Calculated properties

According to r2SCAN, a freestanding 1.76 nm (111) film of Rh (rhodium) (space group Fm-3m) (8 layers of atoms, upper face decorated with ordered fluorine adatoms at an areal density of 8 nm⁻²) (remark: not checked against measurements; for the clean film: the relaxation wasn't fully converged; for the clean film: magnetic here, unlike the bulk, perhaps spuriously) has an adsorption energy per F atom (against ½ F2, negative if bound, without zero-point energy) of -2.64 eV.
At the r2SCAN+rVV10 level, an S atom (bonded to 2 H, and to 2 Mo of the surface) of intact adsorbed H2S on bare Mo(110) (coverage 0.89 per nm²) (remark: at best metastable, as a reacted form is lower) shows a bond length S-H of 1.36 Å, a bond length S-Mo (to the surface) of 2.45 Å and a height above the adsorbate-free surface's top heavy atom of 2.1 Å.
At the RPBE level, the bcc Nb(110) / hcp Ru(0001) junction (listed from the bottom up, matched at 9:11 surface cells, strained by up to 0.1%, each crystal's close-packed rows turned from the last one's by 5°) (remark: the same calculation in r2SCAN missed its lab check; an idealized interface) shows a work of adhesion (between the lower Nb and the upper Ru) of 4.17 J/m².
At the ωB97M-V/SMD//B3LYP-D4 level, the first transition state in the aqueous cleavage of the Si-O bond of SiH(OSiH3)2-OSiH3 (a cluster model of hydrogen silsesquioxane) by H3PO4 (3 further explicit waters, etchant at 1 mol/L, associative path; at this point: Si-O forms) shows a Si-O Wiberg bond order (bond to the leaving group) of 0.68, an intrinsic atomic orbital charge on the central Si of 1.62 e, an intrinsic atomic orbital charge on the leaving O of -0.99 e and a Si-O Wiberg bond order (forming bond) of 0.25.
According to DD-r2SCAN, Pd on Si's site in α-quartz SiO2 (space group P3221) (net spin 1 μB at charge -1 and 0 μB at charge -2, in a metastable form at charge -1) (remark: a lower state was found; such values missed their lab check) has an emission width at 0 K (electron capture at charge -1) of 0.57 eV and an emission width at 0 K (hole capture at charge -2) of 0.59 eV.
At the r2SCAN level, a Zn atom (bonded to 5 O; 1.93 Å from the defect) at an O vacancy (charge +2; the missing O was bonded to 1 Ga and 2 Zn; nearest metals Zn at 1.9 Å, Ga at 2.1 Å, Zn at 2.6 Å, Zn at 2.8 Å and Zn at 3.3 Å) in amorphous InGaZnO4 (remark: such values missed their lab check; a learned potential made the glass) shows a quadrupole coupling C_Q of ⁶⁷Zn of 18.9 MHz and a field-gradient asymmetry η of 0.81.
According to r2SCAN, Ga on P's site in zinc-blende InP (space group F-43m) (net spin 2 μB at charge +2 and 3 μB at charge +1) (remark: one charge is never the lowest (negative U); the same atoms are lower as another defect; the spin is unsure; one charge would lose its carrier to a band; such values missed their lab check) has an effective phonon energy (charge +2, along the +2/+1 configuration coordinate) of 8 meV, a relaxation energy (charge +1, from the geometry of charge +2) of 0.16 eV, a Huang Rhys factor (charge +1, from the geometry of charge +2) of 9.4, an effective phonon energy (charge +1, along the +2/+1 configuration coordinate) of 15 meV and an emission width at 0 K (electron capture at charge +2) of 0.15 eV.
According to r2SCAN on HSE06 geometries, Hf-site W (WHf) in monoclinic hafnium oxide (space group P21/c) (charge 0, spin 1, about C1 symmetry, nucleus: O with 1 W at 2.14 Å and 3 Hf at 2.16 to 2.24 Å, 2.14 Å from the atom with the most spin) (remark: in a test radical the isotropic part was over 25% off the all-electron value) has an isotropic ¹⁷O hyperfine coupling a of -2.76 MHz and an axial ¹⁷O hyperfine coupling b (A∥ = a + 2b) of 1.96 MHz.
According to transition-state theory on CCSD(T)//PBE0-D3(BJ) with Lindemann falloff, the gas-phase reaction Zn(C2H5)(acac) → Zn(C2H5)(CH3) + CH3C(O)CHCO (acac: acetylacetonate) (remark: the same calculation in ωB97M-V missed its lab check on main-group rates; a bond opens before this saddle, over an unknown barrier) has a log10 of an upper bound on the rate constant in s⁻¹ (300 °C, in 100 Pa of N2) of -8.5.
At the RPBE ΔSCF on r2SCAN+rVV10 geometries level, an In atom (in ClIn; bonded to Cl, and to 3 Ru of the surface) of reacted InCl3 (split into ClIn (on Ru) and 2 × Cl (on Ru)) on bare Ru(0001) (coverage 0.99 per nm²) (remark: its lab check passed, but had no case like this; its calibration, in a metal, may not carry over; other products may be lower) shows a core-level In 3d5/2 binding energy (from the Fermi level, calibrated to one measured line) of 443.95 eV.
At the PBE0-D3(BJ)//ωB97X-D3(BJ) level, the gas-phase silylation Ni(acac)2 + Si2H6 → Ni(SiH3)(acac) + SiH3OC(CH3)(CHC(CH3)(O)) (acac: acetylacetonate) (remark: not checked against measurements; the saddle lies below the separated products; a ground state's spin is unsure) shows an activation enthalpy at 298 K (from separated reactants, triplet path) of 87.2 kJ/mol.
At the r2SCAN+rVV10//rev-vdW-DF2 level, dissociation of adsorbed CH3NCCH2 into CH2CNCH2* and H* on Si-terminated NiSi2(111) (remark: not checked against measurements) shows a reaction energy (each species adsorbed separately) of 0.61 eV.
At the r2SCAN+rVV10 level, the etch step (*Si)2(*SiH)SiF + F(g) → (*Si)2SiF2 + *SiH• (F• breaking the Si-Si dimer bond) on Si(100)-(2×1) passivated with one H per dimer atom (two per dimer) (in-plane supercell area: 1.18 nm2) shows a length of the new Si-F bond in the product of 1.60 Å.
According to ωB97M-V//ωB97X-D3(BJ), the gas-phase dissociation GeH3Br⁻ → GeH2Br⁻ + H (remark: not checked against measurements) has a dissociation energy at 0 K of 1.43 eV.
According to optB88-vdW on rev-vdW-DF2 geometries, an ordered monolayer of the aminosilane C8H21NSi (O-H* + R-SiMe2(NMe2) → O-SiMe2R* + HNMe2, R = butyl) on hydroxylated α-Al2O3(0001), with 15.3 bridging OH per nm² (2.04 molecules per nm², 2 per cell) (remark: this kind of calculation missed its lab check; such changes were mostly too negative) has a change in work function on coating (the step in the vacuum level, with no band bending) of 0.33 eV.
According to LAK + defect scattering theory, Ge at a substitutional site (GeNb) in Nb (niobium) (space group Im-3m) has a residual resistivity in the dilute limit of 5.49 μΩ cm per at.%.
At the PBEsol + Boltzmann transport level, Mo-terminated A15 Mo3Al(110) with a flat, clean surface (cut with its top layer 0.87 Å above the next (Mo) layer, termination variant 1, primitive surface cell) (remark: the same calculation in r2SCAN missed its lab check on pure metals) shows a diffuseness 1 - p of electron scattering (share of drift momentum lost, 0 if specular) of 0.220, an added resistivity times thickness per surface of a thick film (averaged over current directions) of 5.20 μΩ cm nm, an added resistivity times thickness per surface of a thick film (current along [001]) of 4.50 μΩ cm nm, an added resistivity times thickness per surface of a thick film (current along [1-10]) of 5.91 μΩ cm nm, a diffuseness 1 - p of electron scattering (share of drift momentum lost, 0 if specular) (before relaxation) of 0.214 and an added resistivity times thickness per surface of a thick film (if it were fully diffuse) of 23.60 μΩ cm nm.
According to transition-state theory on r2SCAN+rVV10, the reaction O-H* + Ru(EtCp)2 → O-Ru(EtCp)* + EtCpH (Ru(EtCp)2 = bis(ethylcyclopentadienyl)ruthenium) at a full inhibitor layer of trimethoxy(propyl)silane (bound by Si(nPr)(OMe)3 + H* → SiC5H13O2* + CH4O; 2.3 per nm²), less one molecule per cell, on hydroxylated m-ZrO2(-111) surface (4.5 bridging OH/nm²) (lateral cell area 1.33 nm², under 10 Pa of gas) (remark: not checked against measurements; with estimated vibrations) has a Arrhenius activation energy of the reaction from the adsorbed state (250 °C) of 2.92 eV, a log10 of the prefactor of the reaction from the adsorbed state in s⁻¹ (250 °C) of 12.5, a log10 of the rate constant of the reaction from the adsorbed state in s⁻¹ (250 °C) of -15.6, a log10 of the reverse rate constant in s⁻¹ (250 °C) of 8.7 and a log10 of the reaction probability per collision (250 °C) of -23.5.
At the PBEsol level, MnP-type NiSi with Ti substituted on Ni sites at the (110) twin boundary (solute coverage of one atom per 0.68 nm²) (remark: not checked against measurements; the fracture surfaces are metastable) shows a Rice-Wang change in the work of separation per solute atom (negative if embrittling) (solute left where the cleavage finds it) of -0.12 eV.
According to PBEsol, the A step (close-packed, with a square microfacet) on the N-ended (111) surface of TiN (space group Fm-3m) (unreconstructed, one layer high, from the vicinal (112) surface with terraces 6.9 Å wide, lowest-energy edge termination in PBEsol at midway chemical potentials, whose least coordinated atom is N with 3 neighbours, with 0.33 fewer N atoms per period than the crystal and its terraces would have, mean over the N atoms with 3 neighbours within 2.53 Å) has an outward displacement from the bulk site (normal to the vicinal surface) of -0.20 Å and a mean change in its bond lengths from the bulk of -9.3 %.
At the ωB97X-D3(BJ) level, RhH(CO)4 + HCOOH → Rh(HCOO)(CO)4 + H2 (gas-phase protonolysis) shows a Rh-O distance (new bond in the first product) of 2.04 Å, a Rh-O Mayer bond order (new bond in the first product) of 0.62, a Hirshfeld charge on the Rh in the first product of 0.27 e, a H-H distance (new bond in the second product) of 0.76 Å and a H-H Mayer bond order (new bond in the second product) of 1.00.
At the LDA level, tetragonal (P42/nmc) ZrO2 with La on 6.25% of the cation sites and Ta on 6.25% of the cation sites (clamped to the polar phase's (001) plane at 0% biaxial strain, in its own lowest orientation, one quasi-random Zr28La2Ta2O64 cell) (remark: the same calculation in r2SCAN+rVV10 missed its lab check) shows a mean static permittivity (at fixed strain) of 47.5, a static permittivity normal to the film (at fixed strain, with its fourfold axis in the film's plane) of 66.8, a lowest principal static permittivity (at fixed strain) of 22.2, a middle principal static permittivity (at fixed strain) of 52.6 and a highest principal static permittivity (at fixed strain) of 67.8.
At the r2SCAN+rVV10 level, Ir/1H-MoTe2 monolayer with one upper-face Te monovacancy (one Ir atom, no substrate) (remark: this method missed its lab check) shows a binding energy (at its deepest site, against the free atom, positive if bound) of 6.66 eV, an energy relative to the free atom (at the transition state for passing through) of -3.48 eV, an energy relative to bulk Ir (at its deepest site) of 0.92 eV, an energy relative to bulk Ir (at the transition state for passing through) of 4.11 eV, an energy relative to an adatom on the pristine sheet (at its deepest site) of -3.21 eV and an energy relative to an adatom on the pristine sheet (at the transition state for passing through) of -0.03 eV.
According to PBE0-D3(BJ), the gas-phase reaction Ir(CH2CHCHCH2)Cp → Ir(CH2CHCHCH2) + Cp (remark: not checked against measurements) has a reaction enthalpy at 298 K of 522.0 kJ/mol and a reaction entropy at 298 K and 1 bar of 221 J/(mol K).